Calculated properties

[PBE0] ScTaO4 in P-4m2: calculated electronic band gap = 4.84 eV
[LDA] Na2TaNbO6 in P4/mmm, under uniaxial strain of +2.4% in the [110] direction: calculated electronic band gap = 1.65 eV